{"formula": "CdAuRb2O", "sg": "P2_1/m", "xc": "r²SCAN+rVV10", "density of states at the Fermi energy [per eV per atom]": 0.20}
{"formula": "YAgGe", "sg": "P-62m", "xc": "r2SCAN", "PDOS(EF) of yttrium 4d orbitals per eV per atom of Y": 0.21, "PDOS(EF) of silver 4d orbitals per eV per atom of Ag": 0.014, "PDOS(EF) of germanium 4s orbitals per eV per atom of Ge": 0.002, "PDOS(EF) of germanium 4p orbitals per eV per atom of Ge": 0.062}